## Σ9 (114)[1-10] symmetric tilt grain boundary in bcc Mo, loaded normal to the GB at 0 K, lateral dimensions fixed, 36-site bicrystal, minimum width 4.5 Å, GB spacing 14 Å, 520 eV cutoff, strain relative to the clean bicrystal length, tension positive
PBEsol results
normal stress at 0% strain: 0.2 GPa
normal stress at 3% strain: 10.2 GPa
normal stress at 6% strain: 18.5 GPa
normal stress at 9% strain: 24.8 GPa
normal stress at 12% strain: 29.0 GPa
normal stress at 13.5% strain: 29.6 GPa

## reaction Ta(N(CH3)2)5(g) + 2 SiH3N(CH3)2(g) → TaSi2(s) + 2 CH3NCH2(g) + 5 HCN(g) + 13/2 H2(g) + 5 CH4(g)
rev-vdW-DF2 results
remark: this method missed its lab check, putting depositions too far uphill
ΔE$_{rxn}$ (electronic): 8.72 eV
reaction free energy at 200 °C with each gas at 1 bar: -3.36 eV
reaction free energy at 300 °C with each gas at 1 bar: -5.50 eV
reaction free energy at 400 °C with each gas at 1 bar: -7.65 eV

## Co(CH3CH(CH2)CH3)(tmeda)Cl adsorbed on Al/Co-terminated CoAl(110), tmeda: tetramethylethylenediamine
rev-vdW-DF2 results
remark: a bond is so stretched that an adsorbate may be little more than its pieces
shortest Co(adsorbate)–Co(surface) bond length: 2.23 Å
minimum adsorbate–surface Co–Al distance: 2.59 Å
minimum adsorbate–surface C–Co distance: 2.08 Å
minimum adsorbate–surface H–Co distance: 1.80 Å
minimum adsorbate–surface Cl–Al distance: 2.43 Å
longest C-C bond length in the adsorbate: 1.54 Å

## OH-terminated amorphous InGaZnO$_{4}$ (6.9 OH nm⁻²), Cl atom (bonded to Ga of the surface; accepting an H bond from O) of reacted TaCl5 (split into Cl4Ta (on In and O) and Cl (on Ga)), adsorbed at an areal density of 0.86/nm²
r²SCAN ΔSCF on r²SCAN+rVV10 geometries results
remark: not checked against measurements; one small patch, and a learned potential made the glass; the surface is metastable, as it has a lower form; other products may be lower
Cl 2p3/2 XPS chemical shift from gas-phase TaCl$_{5}$ (reference averaged over its chemically distinct Cl atoms bonded to Ta): -3.08 eV
initial-state part of the Cl 2p3/2 shift (relative to Cl bonded to Ta in gaseous TaCl5, the mean over its unlike such atoms): -2.18 eV
final-state (screening) part of the Cl 2p3/2 shift (relative to Cl bonded to Ta in gaseous TaCl5, the mean over its unlike such atoms): -0.90 eV

## gas-phase dissociative electron attachment e⁻ + AsMe2(NCO) → AsMe2⁻ + NCO
PBE0-D3(BJ)//ωB97X-D3(BJ) results
remark: not checked against measurements
thermochemical reaction threshold ΔE(0 K): 2.91 eV

## Si$_{2}$Cl$_{6}$* → 2 SiCl$_{3}$* on Si-terminated NiSi$_{2}$(111)
optB88-vdW//rev-vdW-DF2 results
remark: not checked against measurements
reaction energy relative to isolated adsorbed species, without coadsorbate interactions: -1.39 eV

## neutral H atom interacting with a neutral Li atom in vacuum, lowest electronic state found, relative to the separated-atom limit
scalar-relativistic CCSD(T) results
remark: not checked against measurements
interaction energy ΔE$_{int}$ at 0.05 Å: 691.2 eV
interaction energy ΔE$_{int}$ at 0.07 Å: 450.8 eV
interaction energy ΔE$_{int}$ at 0.1 Å: 276.4 eV
interaction energy ΔE$_{int}$ at 0.125 Å: 198.9 eV
interaction energy ΔE$_{int}$ at 0.15 Å: 150.0 eV
interaction energy ΔE$_{int}$ at 0.2 Å: 94.01 eV

## amorphous oxide with a metal composition of In:Ga:Zn = 3:1:2, O atom (bonded to 3 In and 1 Zn; 3.22 Å from the defect) at interstitial H (charge -1; as a hydroxyl; nearest metals Zn at 2.4 Å, Zn at 2.4 Å, Zn at 2.6 Å, In at 2.6 Å and In at 2.7 Å)
HSE06 on r²SCAN geometries results
remark: such values missed their lab check; a learned potential made the glass; it may ionize in a larger cell; metals trap two of the electrons, and in HSE06 such forms are almost never as stable as charge +1
¹⁷O NMR quadrupolar coupling parameter C_Q: 2.19 MHz

## the reaction CH2CH2CH2C* → CHCH2CH2C* + H* on Ir(211)
harmonic transition-state theory on rev-vdW-DF2 results
remark: this method missed its lab check on barriers
log₁₀ of the forward rate constant k$_{f}$ (s⁻¹) at 200 °C: 11.2
log₁₀ of the forward rate constant k$_{f}$ (s⁻¹) at 300 °C: 11.5
log₁₀ of the forward rate constant k$_{f}$ (s⁻¹) at 400 °C: 11.7
log10 k$_{b}$ (s⁻¹ per site, unit coverages) at 300 °C: 7.1

## amorphous TiO$_{2}$ surface with an OH density of 4.1 nm⁻², reaction Ru(tmm)(CO)3 → Ru(tmm)(CO)2* + CO (Ru(tmm)(CO)3 = tricarbonyl(trimethylenemethane)ruthenium) at a full inhibitor layer of aniline (bound by aniline + OH* → C6H6N* + H2O; 2.7 per nm²), less one molecule per cell,, 1.46 nm² supercell, gas pressure 10 Pa
transition-state theory on optB88-vdW//r²SCAN+rVV10 results
remark: not checked against measurements; an unconfirmed saddle; one patch of a glass that a learned potential made; with estimated vibrations
lg(k/s⁻¹) for the reaction starting from the adsorbed state, 250 °C: -1.1

## baddeleyite-type HfO$_{2}$, $\mathrm{Co_{Hf}}$ center, total magnetic moment 3 μB for q = +2 and 2 μB for q = +1, metastable configuration at q = +1
r2SCAN results
remark: the same atoms are lower as another defect; the spin is unsure; one charge would lose its carrier to a band; the host also self-traps holes; from an extrapolated curve; such barriers missed their lab check, and real ones can be far lower
non-radiative hole-capture barrier by Marcus theory, starting from charge state +1: 0.13 eV

## gas-phase dissociation TiF4(thf) → TiF3(thf) + F, thf: tetrahydrofuran
ωB97M-V//ωB97X-D3(BJ) results
remark: not checked against measurements
bond dissociation energy at 0 K: 5.25 eV

## the gas-phase dissociation AlCpCl → AlCp + Cl
ωB97M-V//ωB97X-D3(BJ) results
remark: not checked against measurements
bond dissociation energy at 0 K: 2.65 eV

## InAl7N8 (Cm), As on N's site, an ordered alloy, on the 2a site with 4 Al neighbours at a mean 1.94 Å
r2SCAN results
remark: this charge state isn't settled
shortest As–Al bond length, q = +2: 2.34 Å
magnitude of the As displacement from its lattice site for defect charge +2: 0.13 Å

## SiO2 on Si(111), O atom (bonded to 2 Si at 1.59 to 1.60 Å with an angle of 141°; 5.9 Å into the amorphous SiO2 from the interface) in a stack
r²SCAN ΔSCF on HSE06 geometries results
remark: atoms' shifts narrowly missed their lab check; one small model of the interface
ΔBE(O 1s) vs. the amorphous SiO$_{2}$ interior mean: -0.15 eV

## the gas-phase dissociative ionization e⁻ + AlMeF2 → AlF2 + CH3⁺ + 2 e⁻
CCSD(T)//ωB97X-D3(BJ) results
remark: not checked against measurements
thermochemical reaction threshold ΔE(0 K): 13.43 eV

## the reaction Co(CH3CH(CH2)NC(CH3)NCH(CH3)CH3)(iPr-amd)* → Co(iPr-amd)* + CH3CH(CH2)NC(CH3)NCH(CH3)CH3* on Co(0001), iPr-amd: N,N'-diisopropylacetamidinate
optB88-vdW//rev-vdW-DF2 results
remark: the same calculation in rev-vdW-DF2 missed its lab check; the barrier may be far too high, as the path may not begin at the reactant's lowest pose; no saddle was found on the path
proposed-path barrier height above the adsorbed initial state: 1.19 eV

## clean ruthenium (0001) surface, reaction [CH3O3S]* + HfCp(NMe2)3 → NMe2* + [CH3O3S]Hf(C5H5)(NMe2)2* (HfCp(NMe2)3 = (cyclopentadienyl)tris(dimethylamido)hafnium) at a full inhibitor layer of methanesulfonic acid (bound by MeSO3H → CH3SO3* + ½ H2; 5.7 per nm²), 1.57 nm² supercell, gas pressure 10 Pa
transition-state theory on optB88-vdW//r²SCAN+rVV10 results
remark: not checked against measurements; from a constrained structure, not a true saddle; its electronic state is in doubt; the final products' energy is unknown; with estimated vibrations
log10(r$_{net}$ / s⁻¹) per site at 150 °C, competing reactions neglected: -70.9
log10(r$_{net}$ / s⁻¹) per site at 250 °C, competing reactions neglected: -58.7
log10(r$_{net}$ / s⁻¹) per site at 350 °C, competing reactions neglected: -50.3

## otherwise clean InP(001) with the (2×4) mixed-dimer reconstruction, reaction C2H5* → H* + C2H4(g) (β-hydride elimination; the group's β H atom goes to a surface P atom that is bonded to its site) at the two atoms of one dimer (In-C2H5 and bare P), 2.77 nm² supercell
rev-vdW-DF2//r²SCAN+rVV10 results
remark: not checked against measurements
E$_{rxn}$ to fully separated products: 0.64 eV
ΔE(ads. products), pre-desorption reaction energy: 0.70 eV
product desorption energy: -0.06 eV

## W(001)/orthorhombic Hf$_{0.5}$Zr$_{0.5}$O$_{2}$/W(001) stack with 6.0 extra O atoms per nm², W atom (bonded to 2 O at 2.13 to 2.17 Å, 1 Cl at 2.44 Å and 7 W at 2.62 to 3.27 Å; bonded to the added Cl; in the electrode's outer plane that the polarization points towards) at Cl on O's site (1.5 Å into the orthorhombic Hf0.5Zr0.5O2 from the electrode's outer plane that the polarization points towards) in a stack
r²SCAN ΔSCF results
remark: atoms' shifts narrowly missed their lab check; one small model of the interface; the stack has a lower, rebuilt form; includes a wider rearrangement of the stack
E$_{B}$(W 4f, with defect) − E$_{B}$(W 4f, same atom without defect): -0.20 eV

## gas-phase reaction Zr(NMe2)3(OtBu) → Zr(NMe2)2(OtBu) + NMe2
r²SCAN-D4//PBE0-D3(BJ) results
remark: not checked against measurements
bond dissociation energy at 298 K (as an enthalpy): 340.5 kJ mol⁻¹

## neutral S atom interacting with a neutral Cr atom in vacuum, lowest electronic state found, head-on collision, vs. center-of-mass energy
scalar-relativistic PBE0 results
remark: not checked against measurements
apsis of the collision at 1 eV: 1.607 Å
apsis of the collision at 3 eV: 1.536 Å
apsis of the collision at 10 eV: 1.378 Å
apsis of the collision at 30 eV: 1.168 Å
apsis of the collision at 100 eV: 0.908 Å
apsis of the collision at 300 eV: 0.693 Å

## clean In$_{2}$O$_{3}$(111), bixbyite (D5_3) structure, ligand transfer O* + Hhfac → O-H* + hfac*, which hands hfac to a top In atom (originally bonded to 5 O), 1.78 nm² supercell
r²SCAN+rVV10 results
zero-point energy change upon adsorption prior to reaction: 0 eV
ZPE(product) − ZPE(separated reactants): 0.00 eV

## Rh(acac)3(ad) + O(ad) → Rh(CH$_{3}$C(O)CHC(CH$_{2}$)O)(acac)2(ad) + OH(ad) at the rhodium (211) surface, acac: acetylacetonate
optB88-vdW//rev-vdW-DF2 results
remark: the same calculation in rev-vdW-DF2 missed its lab check
activation energy relative to the separately adsorbed reactants: 1.30 eV

## amorphous oxide with a metal composition of In:Ga:Zn = 2:1:2, O atom (bonded to 2 In, 1 Ga and 1 Zn at 1.82 to 2.40 Å), pristine, quenched model 1
LAK on r²SCAN geometries results
remark: such values missed their lab check; a learned potential made the glass
¹⁷O NMR quadrupolar coupling parameter C_Q: 3.17 MHz

## wurtzite GaN doped with 16.7% Sc on the cation sites, fully relaxed, single Ga$_{40}$Sc$_{8}$N$_{48}$ SQS
LDA results
remark: not checked against measurements
longitudinal bulk acoustic wave velocity along the c axis, open circuit: 7.54 km/s

## In- and Nb-codoped o-HfO$_{2}$ (Pca2₁), In at 6.25% and Nb at 6.25% of the cation sublattice, unstressed, one Hf$_{28}$In$_{2}$Nb$_{2}$O$_{64}$ SQS, uniform polarization inversion, SA-type oxygen displacement across the cation planes, Pbcm structure on the path
r²SCAN+rVV10 results
remark: not checked against measurements
ΔE$_{sw}$ (switching barrier): 157.1 meV per formula unit
energy difference between the reversed and initial states at fixed dopant positions: 1.3 meV per formula unit
P$_{s}$ along c (ΔP/2): 67.9 μC/cm2

## (111)-oriented germanium in which every top surface atom carries one H atom, etch step F2(g) → F (on the site's neighbour Ge and a further Ge) + F (on the site's own Ge), with the surface's Ge-Ge parted (the first reaction of F2 near the Ge-Ge back bond of (*Ge)3GeF), cell area 1.25 nm²
RPBE//r²SCAN+rVV10 results
remark: not checked against measurements
reaction energy ΔE$_{r}$ (product relative to isolated reactants): -3.81 eV

## aqueous cleavage of the Si-C bond of Si(OH)3-C≡CH (a cluster model of a low-k film, as made or after a plasma) by HF2⁻, 3 additional explicit H₂O, etchant at 1 mol L⁻¹, associative reaction path
PBE0-D3(BJ)/SMD//B3LYP-D4 results
remark: this method missed its lab check; the change with temperature is unreliable; B3LYP-D4 and ωB97M-V disagree, so the saddle may be misplaced
log10 of the Eyring rate constant per bond (s⁻¹) at 80 °C and 1 M etchant: 2.4

## a-SiO$_{2}$ (4.1 OH/nm²), band of the antisymmetric C-H stretch of CH3 bonded to Si (4 modes per cell) at the reacting site after the step O-H* + SiMe3Cl → O-SiMe2Cl* + CH4, 1.5 nm² surface cell
r²SCAN+rVV10 results
remark: such values missed their lab check in r2SCAN+rVV10; one small patch, and a learned potential made the glass; the product may have lower forms
harmonic vibrational frequency of the band's lowest mode: 3104 cm⁻¹
harmonic frequency ω of the band's highest-frequency mode: 3120 cm⁻¹

## Ge DB with Ge_2O backbonding near the GeO$_{2}$/Ge(001) interface, 0.9 Å into the Ge from interface 1, total charge 0, reaction: Ge• + H2O → Ge-OH + H
HISS results
remark: one path at one site in one model; the released atom ends up bonded, not free; an end point may not be fully relaxed; the path dips below its start; not checked against measurements
initial-state energy, E$_{IS}$, with the lone neutral dangling bond and H$_{2}$O in the gas phase as the energy zero: 0.18 eV

## the fourth transition state in the aqueous cleavage of the Si-N bond of Si(NH2)3-NHSiH3 (a cluster model of silicon nitride) by H2SO4, 3 further explicit waters, etchant at 1 mol/L, its parts already together, associative path; at this point: Si-O forms
B3LYP-D4/C-PCM results
Si–N_LG distance (LG: leaving group): 1.707 Å
unsigned wavenumber of the imaginary mode: 90 cm⁻¹
silicon–oxygen separation along the forming bond: 2.882 Å
angle between the forming bond and the leaving-group bond: 177 degrees